α-cristobalite SiO2(101) with 4.9 single silanols per nm², reaction O-H* + SiH(NMe2)3 → O-SiH(NMe2)2* + HNMe2 (first ligand exchange), 1.63 nm² cell by RPBE//r2SCAN+rVV10 (remark: r2SCAN+rVV10 missed its lab check on barriers) → ΔE‡ (from the adsorbed state) 0.61 eV, relative energy of the transition state (zero = separated reactants) 0.89 eV, reverse reaction barrier relative to the adsorbed product state 1.02 eV, energetic span of the reaction path, desorption included (largest rise from any state to a later one) 0.89 eV
Si(110) with hydrogen termination, reaction GeH3SiH3(g) + H* → SiH3* + GeH4(g) (exchange with a surface group; the molecule's Si atom gives one of its own H atoms to the leaving group, and takes the surface's) at a surface Si atom, cell area 1.25 nm² by HSE06-D3(BJ)//r2SCAN+rVV10 with a CCSD(T) cluster correction (remark: not checked against measurements) → intrinsic activation energy (adsorbed state to transition state) 2.13 eV, transition state energy ETS referenced to the non-interacting reactants 1.80 eV, reverse barrier height measured from the adsorbed product state 2.13 eV, overall barrier for reaction and desorption, taken as the largest uphill energy difference from any earlier to any later state 2.13 eV